First-principles data

crystal  space group  case  method  remark  result  measured
Cu3BiO4  Pm-3n  neutral H interstitial, 32-atom cell  r²SCAN  -  max. displacement of host atoms 0.435 Å  -
Nb5AlSn2  No. 15  Ta_Nb (15-fold site), 1 out of 20  HSE06  -  ΔE_sub 0.2 eV  -
Y5PtZn4  P4/mmm  (110) surface, 7.5 Å film  HSE06  -  WF 3.5 eV  -
wurtz-stannite Cu2CdSiS4  -  Se_Cu, 1 out of 8  HSE06  -  calculated width of the largest electronic gap close to EF 1.715 eV; calculated E_gap (HOMO-LUMO) 0.631 eV; total spin magnetic moment of the cell 1 μB; largest single-site spin moment (m_max) 0.306 μB  undoped Cu2CdSiS4 (wurtz-stannite, Pmn21): band gap = 2.45 eV (300 K, indirect)
Hg2Zn4S5Se  No. 156  -  PBEsol  -  calculated width of the largest electronic gap close to EF 0.613 eV; calculated E_gap (HOMO-LUMO) 0.613 eV  -
Sr2Rh2Ga3  No. 12  Co_Rh, 1 out of 8  r²SCAN  doubtful: the cells may differ in a second way, such as a distortion that only some of them made, so their differences needn't come from the stated change  ΔE_sub 1.6 eV  -
Cs2LaAgI6  -  (10-10) film, about 7 Å thick  SG4  -  electron affinity 2.2 eV  -
In2SnTe  No. 122  Bi_Sn, 1 out of 8  SevenNet-0 (machine-learned potential)  -  ΔE_sub 0.0 eV  -
La3Pd2NiSn3  No. 189  (10-10) slab, 13.1-Å-thick slab  r2SCAN+rVV10  -  near-Fermi-level density of states (DOS, window half-width ≈ 0.2 eV) 0.472 states/eV per atom  -
Hf2Zr2PtCu  No. 6  -  r²SCAN  -  ρ 11.44 g/cm³; mean nearest-neighbour distance 2.857 Å; mean Hf–neighbor distance (13 nearest neighbors) 3.095 Å; mean Zr–neighbor distance (13 nearest neighbors) 3.095 Å  -
WMo3  No. 225  -  HISS  -  calculated E_gap (HOMO-LUMO) 0.000 eV  -
Ra2Si  No. 225  Ge_Si, 1 out of 8  PBEsol  -  ΔE_sub -0.5 eV  -